Computed values

According to HSE06, ordered Mo0.125W0.875 (space group P4/mmm) has a calculated band gap of 0.00 eV. According to DD-PBE0, LuSbO4 (space group I41/amd) has a calculated band gap of 4.79 eV. At the PBEsol level, FeY2C (space group Immm) (spins alternating (110) planes) shows a calculated band gap of 0.00 eV. According to HSE12s, TiMnF6 (space group P-1) (-3% biaxial strain in the (010) plane, other dimensions held) has a calculated band gap of 4.11 eV. At the HSE06 level, PbGe3 (space group P-4m2) (+1% biaxial strain in the (110) plane) shows a calculated band gap of 0.00 eV. According to DSH, CS2 (space group Cmce) (+1.5% biaxial strain in the (010) plane) has a calculated band gap of 6.05 eV. At the HSE06 level, PdBa2S (space group R-3m) shows a calculated band gap of 1.15 eV. According to M06, ZnLiSeH (space group R-3m) has a calculated band gap of 4.24 eV. At the LDA level, C9H6AuClN3PS3 (space group P-1) (at 2 GPa) shows a calculated band gap of 2.84 eV. At the PBEsol+DMFT level, CaCrF6 (space group Fm-3m) (remark: doubtful: the differences between the cells may be largely numerical noise or rounding) shows a calculated band gap of 1.30 eV. At the HSE06 level, Ti2P2O9 (space group P21/c) shows a calculated band gap of 4.80 eV. At the HSE06 level, HgZn2S2Te (space group I-4m2) shows a calculated band gap of 1.41 eV. At the r2SCAN level, Mn2Sr2OSe2F2 (space group I4/mmm) (no spin) shows a calculated band gap of 0.00 eV. According to HSE06, V4Mo3Ru2 (space group P-3m1) (at 2 GPa) has a calculated band gap of 0.00 eV. According to M06-SX, ScLiTe2 (space group Imm2) has a calculated band gap of 1.37 eV. At the SCAN level, GaAlPd5Cd (space group I4mm) shows a calculated band gap of 0.00 eV.